ωB97M-V/SMD//B3LYP-D4 run on TS1 (GeH3-SnH3 + HF, Ge–Sn cleavage, GeSn cluster model, aq.), 3 further explicit waters, etchant at 1 mol/L, direct path with no adduct; at this point: Ge-F forms, Ge-Sn breaks and 2 H transfers finished: Wiberg bond index of the Ge–Sn bond to the leaving group = 0.06, IAO-derived charge of the germanium center = 0.86 e, IAO charge on the leaving Sn = -0.21 e, Wiberg index for the partially formed Ge-F bond = 0.55
ωB97M-V/SMD//B3LYP-D4 run on the second transition state in the aqueous oxidation of the Ge-Sn bond of Ge(OH)3-SnH3 (a cluster model of GeSn) by HO2⁻, 3 further explicit waters, etchant at 1 mol/L, multistep oxidation; at this point: Sn-O forms, Ge-Sn breaks, O-O breaks and 2 H transfers finished: Wiberg bond index of the Ge–Sn bond to the leaving group = 0.62, IAO-derived charge of the germanium center = 1.36 e, IAO charge on the leaving Sn = 0.56 e